First-principles data

| Crystal | Symmetry | System | Method | Remark | Result |
|---|---|---|---|---|---|
| (010)-oriented monoclinic ordered Sc2S2.5Se0.5 surface | C2/m, monoclinic | d_slab = 5.5 Å | DFT-PBEsol | - | specific surface energy 0.89 J/m^2 |
| rhombohedral CaAg2Ga intermetallic | R-3m, rhombohedral | (10-10) facet, d_slab = 5.2 Å | DFT-HSE06 | doubtful: it includes the strain energy of another functional's geometry | specific surface energy 0.68 J/m^2 |
| orthorhombic platinum disulphide (PtS2) | Pbca, orthorhombic | atomically thin sheet, 1-layer-thick film | DFT (LDA) | - | conduction band minimum below the vacuum level 4.03 eV |
| orthorhombic ordered InCl0.25I0.75 | Cmmm, orthorhombic | palladium replacing indium (next to 1 Cl and 5 I), substitution level 1/16 | DFT-HSE06 | doubtful: the cells may differ in a second way, such as a distortion that only some of them made, so their differences needn't come from the stated change | cell length a 9.467 Å; b lattice parameter 14.12 Å; c 4.880 Å; mean dopant–neighbour distance over the 6 closest atoms 3.209 Å; ΔV_atom/V_atom -0.732 % |
| monoclinic Ba2Ir3O8 (barium iridium oxide) | C2/m, monoclinic | (110) facet, d_slab = 5.6 Å | DFT-HSE06 | - | workfunction 3.36 eV |
| cubic Rb2NbCl6 (rubidium niobium chloride) | Fm-3m, cubic | (111) facet, d_slab = 17.2 Å | r²SCAN+SOC | doubtful: it includes the strain energy of another functional's geometry | specific surface energy 0.09 J/m^2 |
| monoclinic potassium chromite (KCrO2) | C2/m, monoclinic | - | LAK | - | maximum site-projected spin moment 2.846 μ_B |
| Sc3RuGa3Ge2 | P31m | Lu substituting for Sc, 1 in 9 | DFT-r2SCAN | - | electronic density of states near the Fermi level (within about 0.4 eV) 0.261 states/eV per atom |
| orthorhombic Ir3Ni intermetallic | Pmmm, orthorhombic | (110) facet, d_slab = 8.7 Å | HSEsol | - | theoretical band-gap energy 0.00 eV |
| orthorhombic caesium tetrachloroaluminate (CsAlCl4) | Pnma, orthorhombic | - | DFT-HSE06 | - | theoretical E_g (direct) 6.832 eV |
| Zr2TaGe2 | P4/mbm | (100) surface, 6.9 Å film | DFT-HSE06 | - | electronic density of states near the Fermi level (within about 0.2 eV) 0.624 states/eV per atom |
| A15 V3Pd | Pm-3n | Ca substituting for V, 16.7% Ca | DFT-PBEsol | - | mean dopant–neighbour distance over the 14 closest atoms 2.877 Å; ΔV_atom/V_atom 10.30 % |
| monoclinic ordered Mg0.5Hg0.5Se | Cm, monoclinic | - | PET-MAD-S 1.6 (machine-learned potential) | - | mean atomic volume 28.0 Å³ per atom |
| rhombohedral Y2Pt6Si (yttrium platinum silicide) | R-3m, rhombohedral | (0001) facet, d_slab = 17.3 Å | mBEEF | doubtful: it includes the strain energy of another functional's geometry | specific surface energy 0.88 J/m^2 |
| orthorhombic Rb8Na4Bi3As (rubidium sodium bismuth arsenide) | Imm2, orthorhombic | - | DFT-PBEsol | - | mean atomic volume 40.6 Å³ per atom |
| tetragonal NbPt2 intermetallic | I4/mmm, tetragonal | (110) facet, d_slab = 11.9 Å | DFT-HSE06 | - | theoretical band-gap energy 0.00 eV |
| monoclinic Sc5Si6 (scandium silicide) | P2/m, monoclinic | zirconium replacing scandium (site 2 of 3), substitution level 1/20 | HISS | - | electronic density of states near the Fermi level (within about 0.4 eV) 0.309 states/eV per atom |
| orthorhombic Ca3InGa intermetallic | Cmcm, orthorhombic | (001) facet, d_slab = 5.3 Å | vdW-DF-cx | - | electronic density of states near the Fermi level (within about 0.2 eV) 0.560 states/eV per atom |
| Cu2ZnSnS4 | I-42m | Re substituting for Sn, 1 in 5 | DFT-HSE06 | - | theoretical maximum bandgap in the neighbourhood of the Fermi energy 1.025 eV; theoretical HOMO-LUMO energy gap ΔE_HL 1.025 eV; total magnetic moment per cell 1 μ_B; maximum site-projected spin moment 0.554 μ_B |
| monoclinic Ti2Ta2C3 (titanium tantalum carbide) | C2/m, monoclinic | (001) facet, d_slab = 15.5 Å | rMS-RPBEl | doubtful: it includes the strain energy of another functional's geometry | specific surface energy 2.27 J/m^2 |
| hexagonal trilithium antimonide | - | neutral vacancy on the lithium sublattice (11-fold site), 24-atom supercell at +2.4% (0001) epitaxial strain | DFT-HSE06 | doubtful | total magnetic moment per cell 0.000 μ_B; maximum site-projected spin moment 0.010 μ_B |
| orthorhombic dicadmium stannate | - | lithium replacing cadmium, substitution level 1/8 | DFT (LDA) | - | total magnetic moment per cell 0.992 μ_B; maximum site-projected spin moment 0.154 μ_B |
| trigonal CN5Nb4V2 | P3m1, trigonal | phosphorus replacing nitrogen (site 4 of 5), substitution level 1/20 | DFT-r2SCAN | - | electronic density of states near the Fermi level (within about 0.4 eV) 0.359 states/eV per atom |
| Ge3SiC | C2/m | - | SOGGA11 | - | electronic density of states near the Fermi level (within about 0.4 eV) 0.123 states/eV per atom |